Computed values

[PBEsol+D3(BJ)] cubic strontium difluoride(111) slab, 10.0 Å thick: γ_surf = 0.7 J/m^2 [measured: surface energy 0.356 J/m² (single crystal, (111) face, cleavage)]
[GGA-PBE] Au1 Co1 Mn2(110) slab (space group P4/mmm, No. 123), 8.4 Å thick (remark: not the ground state; doubtful: it includes the strain energy of another functional's geometry): γ_surf = 1.5 J/m^2
[PET-OMAD-S (machine-learned potential)] O1 Ti2 Zr1(100) slab (space group Cmmm, No. 65), 9.3 Å thick: γ_surf = 1.7 J/m^2
[PBE+U] vanadium difluoride(001) slab (space group P4₂/mnm, No. 136), 6.6 Å thick (remark: doubtful: it includes the strain energy of another functional's geometry): γ_surf = 1.0 J/m^2